Task: estimate the r²SCAN result for an O atom (bonded to 4 In and 1 Zn at 2.08 to 2.43 Å) in non-crystalline In-Zn oxide of metal composition In:Zn = 2:1 (defect-free quenched configuration #4) (remark: such values missed their lab check; a learned potential made the glass; the sign means little, as η is near 1).
Answer: ¹⁷O QCC (C_Q) 1.82 MHz and EFG asymmetry parameter η 0.94

Q: What does r²SCAN+rVV10 give for tetragonal (P42/nmc) Hf₀.₇₅Zr₀.₂₅O₂:Gd with Gd at a cation-site fraction of 12.5% and compensating V_O at an O-site fraction of 3.12% (relaxed lattice parameters and positions (zero stress), one Hf₂₁Zr₇Gd₄O₆₂ SQS, no configurational averaging) (remark: nearer to cubic than to tetragonal)?
A: The ρ is 9.273 g cm⁻³.

Q: What does r²SCAN-D4/SMD//B3LYP-D4 give for Al–N bond cleavage in AlF₂(H₂O)-NHAl(OH)₂(H₂O) (a cluster model of AlN) by HF together with H₃O⁺ in aqueous solution (1 M pre-complexed etchant, +3 explicit H2O, new metal-ligand bond forms first) (remark: this method missed its lab check; includes the metal's uptake of water; the metal may hold too few waters; forms with a further bridge, which can be much lower, were left out)?
A: The relative Gibbs energy of the pre-reactive complex (25 °C, separated reactants as zero) is -57.0 kJ/mol, the G_rel of the Al–F bond-forming, H-transfer transition state TS1 (25 °C, zero at separated reactants) is -50.1 kJ/mol, the Gibbs free energy of the intermediate (bond intact, new non-water ligand on the metal) relative to the separated reactants at 25 °C is -78.9 kJ/mol, the Gibbs energy at 25 °C of the second transition state, where the aluminum–nitrogen bond breaks, referenced to infinitely separated reactants is -24.4 kJ/mol and the G(product complex) − G(separated reactants) at 25 °C is -140.1 kJ/mol.

Q: What does HSE06-D3(BJ)//r²SCAN+rVV10 with a ωB97M-V cluster correction give for the etch step (*Si)Si(OH)3 + H2O(g) + H2O(g) → *SiH + H2O(g) + Si(OH)4(g) (H2O breaking the last Si-Si back bond, with a second H2O as the proton's relay; once the site has reacted with 2 H2O) on slab of Si(110) whose top-layer atoms are each capped with one H (in-plane cell area of 1.25 nm²) (remark: not checked against measurements; may include the relief of strain in an etched pit)?
A: The E(separated products) − E(separated reactants) is -2.47 eV, the ΔE (separated reactants → adsorbed products) is -3.19 eV and the desorption energy E_des of both gas-phase products is 0.72 eV.